First-principles data

formula	space group	functional	volume [Å³/atom]
Ca3Hf5N8	R-3m	r2SCAN	12.5
Cu13Al2SnS16	I-42m	r2SCAN	18.0
IrTeSe	Pnma	r2SCAN+rVV10	22.3
Sc2CS	P6_3/mmc	r2SCAN	15.3
SnMoO4	Pnna	r2SCAN	13.9
Ta2In2CS2	R-3m	vdW-DF3-opt2	18.6
K3W2O7	I4/mmm	r2SCAN+rVV10	13.5
CuAu-ordered InGaP2	P-4m2	r2SCAN	22.9
NiGe2O5	R3	r2SCAN+U	11.8
LiLaSnBi	P4/nmm	r2SCAN+rVV10	27.6
Li2BaSn2Te4	R-3m	r2SCAN+rVV10	31.6
Zn2I3Br3	C2	r2SCANh	37.6
Sn3TeS6	C2	vdW-DF3-opt2	25.6
Cs4RbSiBiAs2	P2_1/m	r2SCAN	42.7
Ca3InO2	P6_3/mmc	r2SCAN	18.6
CdHfF6	Fm-3m	r2SCAN	18.8